First-principles data

When Cr3Zn (space group Cmmm, orthorhombic) (at the lattice parameters of Cr3Cu) is calculated with r2SCAN, the mean nearest-neighbour distance is 2.419 Å and the average distance from the Zn site to its 14 nearest neighbors is 2.653 Å.

We ran WC on NiCuAl2 (space group P4/mmm, tetragonal) and found that its N(E) within ~0.2 eV of EF is 0.234 states/eV per atom and its average Fermi velocity is 9.003 10⁵ m/s.

When C4H10N2O2 (space group Pnma) (+1.6% biaxial strain in the (100) plane, other dimensions held) is calculated with PBEsol+D3(BJ), the electron band mass is 2.42 m₀.

We ran PET-OMat-S (machine-learned potential) on Hf3Co4Al (space group R-3m, rhombohedral) and found that its min. optical phonon freq. at Γ (imag. as negative) is 97.33 1/cm.

We ran r2SCAN on ilmenite LiNbO3 (uniaxially strained by +1.5% along [1-100]) and found that its E_strained − E_unstrained is 1.109 meV atom⁻¹ and its uniaxial stress σ (positive in tension) is 2.345 GPa.

We ran MS2 on CoNi3SiGe (space group P3m1, trigonal) (at a pressure of 6 GPa) and found that its N(E) within ~0.2 eV of EF is 0.548 states/eV per atom.

We ran r²SCAN+rVV10 on MgCdCl2 (space group C2/m) (remark: without LO-TO splitting) and found that its highest-frequency Γ mode without LO–TO splitting is 381 1/cm.

We ran PBEsol on ordered LaTa0.5Nb0.5O4 (space group P2, monoclinic) and found that its formation energy per atom is -3.3 eV per atom.

We ran vdW-DF-cx on ordered Mo0.5W0.5Si2 (space group P4/nmm, tetragonal) and found that its theoretical bandgap is 0.0 eV.

We ran PBEsol on PbBiAsO5 (space group P-1, triclinic) and found that its formation energy per atom is -1.3 eV per atom.

We ran vdW-DF-cx on Fe2InSi (space group P4/mmm, tetragonal) (moments aligned ferromagnetically) (remark: doubtful: it includes the strain energy of another functional's geometry) and found that its formation energy per atom is -0.1 eV per atom.

When Cu5Zn2Al (space group I4/mmm, tetragonal) is calculated with r2SCAN, the bulk modulus K is 142 GPa.

When Zr2PbP (space group P63/mmc, hexagonal) (biaxially strained by -0.5% in the (10-10) plane) is calculated with PBEsol, the E_strained − E_unstrained is 0.231 meV atom⁻¹ and the avg. in-plane stress (+ = tension) is -0.438 GPa.

When MoAlOF2 (space group P4/mmm) (on the lattice of MoInOF2) is calculated with vdW-DF-cx, the N(E) within ~0.2 eV of EF is 0.587 states/eV per atom.

We ran HSE06 on Ga4Al3N4As3 (space group Imm2, orthorhombic) and found that its V/N is 15 Å^3/atom.

We ran PET-OMat-S (machine-learned potential) on BaCa3S4 (space group Cmmm) (remark: without LO-TO splitting) and found that its highest-frequency Γ mode without LO–TO splitting is 270 1/cm.

When Hf2TaV3C4 (space group P-3m1) (on the lattice of Ti2TaV3C4) is calculated with mBEEF, the N(E) within ~0.2 eV of EF is 0.404 states/eV per atom, the spin polarization near EF is 22.95 % and the maximum spin magnetic moment on a single atom is 1.165 μ_B.

We ran PBEsol on RuCo2Ni2Si10 (space group R3m, rhombohedral) and found that its formation energy per atom is -0.5 eV per atom.

We ran PBEsol on ZrTa2Al4 (space group I4/mmm) and found that its N(E) within ~0.2 eV of EF is 0.323 states/eV per atom.

When PdPtSi2 (space group P4mm) (+1% uniaxial strain along [100]) is calculated with r2SCAN, the c-axis lattice parameter is 4.942 Å, the theoretical density is 10.31 g/cc, the mean nearest-neighbour distance is 2.429 Å, the shortest bond length from Si to its first coordination sphere is 2.425 Å, the maximum distance from Si to its first-shell neighbors is 2.550 Å and the strain averaged over the two transverse directions is -0.364 %.

We ran HSE06 on La3In4Ge2 (space group C2/m, monoclinic) and found that its Debye temperature derived from elastic moduli is 259.8 K.

We ran HSE06 on CsKS (space group Pnma, orthorhombic) and found that its theoretical bandgap is 3.5 eV.

We ran LDA on Mg2TaSe3 (space group P-3m1, trigonal) and found that its formation energy per atom is -0.8 eV per atom.

We ran HSE06 on Pt2Al3 (space group P-3m1, trigonal) ([0001], [1-100] shear strain component = +1.5%) and found that its N(E) within ~0.2 eV of EF is 0.148 states/eV per atom.